MoC (P-6m2), Pd migration by the vacancy mechanism, on C's site, paired with a vacancy of C | r2SCAN meta-GGA (remark: not checked against measurements; an upper bound; activation energies built on it missed their lab check) | migration barrier (within the (001) plane): 2.92 eV | upper bound on the migration barrier (in all three dimensions): 4.47 eV | top of the highest hop in which the guest moves (above the lowest guest-vacancy pair): 1.40 eV
gaseous TiCp2Cl, name: chlorobis(cyclopentadienyl)titanium | G0W0@ωB97X-D3(BJ)//ωB97X-D3(BJ) (remark: not checked against measurements) | binding energy of occupied level 1 (counted from the highest, with levels of like energy grouped): 7.1 eV | binding energy of occupied level 2 (counted from the highest, with levels of like energy grouped): 8.4 eV | binding energy of occupied level 3 (counted from the highest, with levels of like energy grouped): 9.3 eV | binding energy of occupied level 4 (counted from the highest, with levels of like energy grouped): 9.3 eV | binding energy of occupied level 5 (counted from the highest, with levels of like energy grouped): 9.6 eV | binding energy of occupied level 6 (counted from the highest, with levels of like energy grouped): 10.4 eV
amorphous InGaZnO_x (In/Ga/Zn molar ratio 5/1/3), O atom (bonded to 2 In and 1 Ga; 3.74 Å from the defect) at interstitial H (charge +1; as a hydroxyl; nearest metals Ga at 2.3 Å, In at 2.5 Å, Ga at 2.8 Å, In at 2.9 Å and Zn at 3.0 Å) | LAK on r²SCAN geometries (remark: such values missed their lab check; a learned potential made the glass; includes a lasting rearrangement of the glass; the sign means little, as η is near 1) | quadrupole coupling C_Q of ¹⁷O: -3.76 MHz
zinc-blende InP (F-43m), Sn on In's site next to a vacancy of In, in its lowest form at each charge | HSE06 hybrid DFT | change in formation energy at a hydrostatic volume change of -1.5% (charge -2, Fermi level at the valence band top): -153 meV | change in formation energy at a hydrostatic volume change of +1.5% (charge -2, Fermi level at the valence band top): 125 meV | change in formation energy at -2% biaxial strain in the (001) plane in the most favourable orientation (charge -2, Fermi level at the valence band top): -368 meV | change in formation energy at +2% biaxial strain in the (001) plane in the most favourable orientation (charge -2, Fermi level at the valence band top): -138 meV | change in formation energy at -1% strain under uniaxial stress along [110] in the most favourable orientation (charge -2, Fermi level at the valence band top): -152 meV | change in formation energy at +1% strain under uniaxial stress along [110] in the most favourable orientation (charge -2, Fermi level at the valence band top): -34 meV
La–Sc co-doped polar o-phase ZrO2 (Pca2_1) with La on 3.12% and Sc on 3.12% of cation sites, compensated by vacancies on 1.56% of O sites, stress-free, Zr30LaScO63 SQS supercell, one configuration | r2SCAN meta-GGA (remark: not checked against measurements) | Hill bulk modulus: 195 GPa | Hill shear modulus: 99 GPa
rutile SnO2 (P4_2/mnm, tetragonal), pair made of Ga on the Sn site and H at an interstitial site (Ga_Sn–H_i), charge +1, spin 1/2, about C1 symmetry, nucleus: Sn with 6 O at 2.02 to 2.18 Å, 2.18 Å from the atom with the most spin | PBEsol on HSE06 geometries (remark: the isotropic part lacks core polarization) | isotropic ¹¹⁹Sn hyperfine coupling a: 142 MHz | axial ¹¹⁹Sn hyperfine coupling b (A∥ = a + 2b): 3.65 MHz
dissociation step *COH → *OH + *C on the Al-terminated (100) facet of NiAl | harmonic transition-state theory on r²SCAN+rVV10//rev-vdW-DF2 (remark: the same calculation in rev-vdW-DF2 missed its lab check on barriers; the saddle has no imaginary mode on a rigid slab) | log10 of the forward rate constant in s⁻¹ (200 °C): 9.7 | log10 of the forward rate constant in s⁻¹ (300 °C): 10.1 | log10 of the forward rate constant in s⁻¹ (400 °C): 10.4 | log10 of the backward rate constant in s⁻¹ (300 °C, per site at unit coverages): -14.4
HfZrO4 (hafnium zirconium oxide) (Pc, monoclinic), pair made of Mg on the Hf site and Ti on the Hf site (Mg_Hf–Ti_Hf), polar orthorhombic phase, alternating Hf/Zr (001) layers, charge state -2 | r2SCAN meta-GGA (remark: such values missed their lab check) | initial-state O 1s binding-energy shift from the perfect crystal (mean over 2 atoms 3.0 Å from the defect's centre): -0.62 eV | initial-state O 1s binding-energy shift from the perfect crystal (one atom 3.2 Å from the defect's centre): -0.19 eV | initial-state O 1s binding-energy shift from the perfect crystal (one atom 3.7 Å from the defect's centre): -0.23 eV | initial-state O 1s binding-energy shift from the perfect crystal (one atom 3.8 Å from the defect's centre): -0.69 eV | initial-state O 1s binding-energy shift from the perfect crystal (one atom 3.9 Å from the defect's centre, the lower in value of 2 sorts there): -0.35 eV | initial-state O 1s binding-energy shift from the perfect crystal (one atom 3.9 Å from the defect's centre, the higher in value of 2 sorts there): -0.25 eV
monoclinic ZrO2, pair made of N on the O site and Nb on the Zr site (N_O–Nb_Zr), charge -1, spin 1/2, on the O site with 4 Zr at a mean 2.21 Å, about C1 symmetry, nucleus: Nb with 6 O at 2.03 to 2.28 Å and 1 N at 2.04 Å, part of the defect and with the most spin | r²SCAN on HSE06 geometries (remark: transition-metal guests' couplings missed their lab check; much of the isotropic part may be the PAW potential's error; the PAW potential put a test molecule's isotropic part far off; the orbital term is left out, and may be large; in a test radical the isotropic part was over 25% off the all-electron value) | isotropic ⁹³Nb hyperfine coupling a: -276 MHz
α-cristobalite SiO2(101) at a single-silanol coverage of 4.9 groups/nm², etch step (*O)Si(CH3)3 + HF(g) + H2O(g) → *OH + H2O(g) + SiF(CH3)3(g) (HF breaking the last Si-O back bond, with H2O as the proton's relay), 1.63 nm² supercell | r²SCAN+rVV10 | highest occupied level of the slab (after the step, with any gaseous product gone, relative to vacuum): -8.33 eV | lowest unoccupied level of the slab (after the step, with any gaseous product gone, relative to vacuum): -1.61 eV | change in the cell's outward dipole (after the step, with any gaseous product gone, from the surface before the step): -0.24 e Å
In4AsP3 (P-43m, cubic), Au at an interstitial site (Au_i), chemically ordered alloy | r²SCAN+rVV10 with HSE06 band edges + a hydrogenic model with r²SCAN's band mass (remark: a lower state may be missing; spin-orbit coupling matters here, and is left out; less sure for a partly filled d or f shell) | transition level above valence band (+1/0): 1.14 eV | transition level below conduction band (+1/0): 0.01 eV
product complex of the gas-phase ligand exchange Ni(dmap)2 + SiH(CH3)3 → NiH(dmap) + Si(CH3)3(OCH(CH2N(CH3)2)(CH3)), singlet; dmap: 1-dimethylamino-2-propoxide | ωB97X-D3(BJ) | entropy at 298 K and 1 bar relative to the separated reactants: -175.9 J/(mol K) | total Hirshfeld charge on the first reactant's atoms: 0.00 e
zinc-blende AlAs (F-43m), Al on As's site, net spin 3 μB at charge +1 and 2 μB at charge 0 | DD-r²SCAN | transition level above valence band (+1/0): 0.84 eV | transition level below conduction band (+1/0): 1.51 eV
the reaction AlI2* → AlI* + I* on Al/Cu-terminated θ-CuAl2(101) | rev-vdW-DF2 (remark: this method puts whole depositions too far uphill) | reaction energy (each species adsorbed separately): -0.23 eV
W self-diffusion along the Σ11 (332)[1-10] symmetric tilt grain boundary in bcc W | r2SCAN meta-GGA (remark: this method missed its lab check) | activation energy including any defect formation (along [1-10]): 3.49 eV | activation energy including any defect formation (along [11-3]): 3.40 eV | activation energy in the easiest direction minus the bulk's: -2.09 eV
one Ga adatom on a bare (001)-oriented surface of the tetragonal W2N polymorph with the β-Mo2N crystal structure | transition-state theory on rev-vdW-DF2 (remark: the same calculation in r2SCAN+rVV10 missed its lab check on barriers; the surface is metastable, as it has a lower form) | rate per path of hopping in the easiest direction (25 °C): 0.0040 s⁻¹ | rate per path of hopping in the easiest direction (100 °C): 4.4 s⁻¹ | rate per path of hopping in the easiest direction (250 °C): 13000 s⁻¹ | rate per path of hopping in the easiest direction (400 °C): 1.1e+06 s⁻¹
As vacancy–S complex in the interface region of Al2O3 on the As-terminated (001) surface of In0.5Ga0.5As, 1.1 Å beneath the top (001) surface of In0.5Ga0.5As, As-terminated, in contact with Al2O3, interface 1 | HSE06 hybrid DFT (remark: one site in one model; not checked against measurements) | passivation reaction energy (negative if exothermic) exchanging atoms with orthorhombic S8 (Fermi level at mid-gap of In0.5Ga0.5As): -2.35 eV | passivation reaction energy (negative if exothermic) from H2S, releasing H2 (Fermi level at mid-gap of In0.5Ga0.5As): -1.92 eV
AlN(0001) with a 3:4 ratio of adsorbed F to top-layer Al, surface Al atom (bonded to F and 3 N; 1.7 Å below the adsorbate-free surface's top heavy atom; one of 3 alike) beside intact adsorbed aniline, adsorption density 1.00 nm⁻² | HSE06 ΔSCF on r²SCAN+rVV10 geometries (remark: its lab check passed, but had no case like this; the slab has an unscreened polarization field; the slab's own field lowers the top's lines by roughly 0.55 eV against the substrate's; a bond of the surface opens) | core-level Al 2p3/2 binding-energy shift (relative to the substrate's own line): -0.33 eV
the gas-phase dissociative electron attachment e⁻ + LaCl2(OEt) → LaCl2⁻ + OEt | B2GP-PLYP-D3(BJ)//ωB97X-D3(BJ) (remark: not checked against measurements; a structure keeps a stray imaginary mode) | thermochemical threshold energy at 0 K: 3.69 eV
PtAl2 (Fm-3m), free-standing 1.88 nm thick (110) film, 9 atomic layers | r2SCAN meta-GGA | density of states at the Fermi level: 0.399 states/(eV atom)
reconstructed OH-terminated amorphous InGaZnO4 after addition of HCl at 1.7 per nm², recoil ejection of Cl from the surface, PKA: outermost Cl with 1 Cl–Ga bond to the surface, direction: outward normal, cell: 1.16 nm², temperature: 0 K | r²SCAN+rVV10 on r²SCAN geometries (remark: not checked against measurements; a learned potential made the glass) | frozen-atom removal energy (to take neutral Cl far away with every atom frozen): 4.70 eV
bilayer of H-MoSeTe (Te-Mo-Se from the bottom) on H-MoSeTe (Se-Mo-Te from the bottom) in AbA BaB stacking, site order: bottom to top, uppercase = anion | DFT-LDA (remark: not checked against measurements) | calculated band gap: 1.07 eV
interstitial H near the interface of amorphous SiO2 on β-Ga2O3(010), 3.4 Å into the amorphous SiO2 from interface 1, bonded to 1 O at charge +1, bonded to 1 Si at charge -1, Fermi level at the VBM of β-Ga2O3, against H2 molecules | HSE06 hybrid DFT (remark: one site in one model; not checked against measurements) | formation energy (charge 0): 2.27 eV
m-ZrO2 (001) slab in vacuum (P21/c, 6 cation layers), 2×1 surface cell, unpassivated surfaces, 2 Sc_Zr and 1 V_O per 54 Å² supercell, dopants in the first (outermost) cation layer | r²SCAN+rVV10 (remark: this method missed its lab check; the doped film is only metastable with the dopants in the middle; includes a rearrangement of a face with the dopants in the middle) | segregation energy from the film's middle (negative if favorable): -0.718 eV per Sc
amorphous In-Ga-Zn oxide (In:Ga:Zn = 3:2:1), Zn atom (bonded to 4 O; 3.59 Å from the defect) at an O vacancy (charge +2; the missing O was bonded to 1 In, 1 Ga and 1 Zn; nearest metals Ga at 2.2 Å, In at 2.5 Å, Zn at 2.6 Å, In at 3.1 Å and Ga at 3.5 Å) | HSE06 on r²SCAN geometries (remark: such values missed their lab check; a learned potential made the glass) | quadrupole coupling C_Q of ⁶⁷Zn: 16.2 MHz
bare Pt(111) surface, C atom (in C5O5W; bonded to O and W; C-O 1.14 Å, C-W 2.05 Å) of the adsorbed product of the step W(CO)6 → W(CO)5* + CO*, adsorption density 0.94 nm⁻² | r²SCAN ΔSCF on r²SCAN+rVV10 geometries (remark: its lab check passed, but had no case like this; the program warned about the relaxation's electronic state; the product may have lower forms) | core-level C 1s binding energy (from the Fermi level, calibrated to one measured line): 285.62 eV
Al-substituted Pbca HfO2 (antipolar orthorhombic), Al/(all cations) = 12.5%, compensating O vacancy site fraction = 3.12%, epitaxially strained to the (001) plane of the polar phase at -2% biaxial strain, in its own lowest-energy orientation, single Hf28Al4O62 SQS | r2SCAN meta-GGA (remark: not checked against measurements; a more distorted form of the stress-free polar phase is lower) | energy relative to the polar Pca21 film: -15.4 meV per formula unit
amorphous In-Zn oxide (In:Zn = 1:5), O atom (bonded to 4 Zn at 1.92 to 1.99 Å), defect-free, quenched sample 5 | LAK on r²SCAN geometries (remark: such values missed their lab check; a learned potential made the glass) | quadrupole coupling C_Q of ¹⁷O: -1.36 MHz
gaseous Mo(NMe2), name: (dimethylamido)molybdenum | binary-encounter-Bethe (BEB) theory on G0W0 levels//ωB97X-D3(BJ) (remark: not checked against measurements) | electron-impact ionization rate coefficient (Maxwellian electrons, kT = 2 eV): 1.9e-15 m³/s | electron-impact ionization rate coefficient (Maxwellian electrons, kT = 3 eV): 9.1e-15 m³/s | electron-impact ionization rate coefficient (Maxwellian electrons, kT = 5 eV): 3.9e-14 m³/s | electron-impact ionization rate coefficient (Maxwellian electrons, kT = 10 eV): 1.5e-13 m³/s
a-Ga-Zn-O (cation ratio Ga:Zn = 1:2), O atom (bonded to 2 Ga and 1 Zn; 3.84 Å from the defect) at interstitial H (charge -1; as a hydroxyl; nearest metals Ga at 2.3 Å, Zn at 2.4 Å, Zn at 2.6 Å, Zn at 2.7 Å and Zn at 3.0 Å) | r2SCAN meta-GGA (remark: not checked against measurements; a learned potential made the glass; metals trap two of the electrons, and in HSE06 such forms are almost never as stable as charge +1; includes a lasting rearrangement of the glass; without the cell's charged background, about 0.2 eV higher per unit of positive charge; with the core hole its sign may differ) | initial-state O 1s binding-energy shift (relative to its element's mean in the defect-free film): 0.36 eV | initial-state O 1s binding-energy shift (relative to the same atom without the defect): 0.18 eV
α-Al2O3 (R-3c), C on O's site next to Y on Al's site, charge +3, spin 1/2, about C1 symmetry | HSE06 hybrid DFT | net spin on all the Al atoms: 0.07 electrons | net spin on all the C atoms: 0.62 electrons | net spin on all the O atoms: 0.27 electrons | net spin on all the Y atoms: 0.04 electrons
fluorine loss from adsorbed MoF3 (MoF3* → MoF2* + F*) on the Mo/Si-terminated (110) slab of tetragonal MoSi2 | RPBE//rev-vdW-DF2 | activation barrier from the adsorbed reactant: 0.74 eV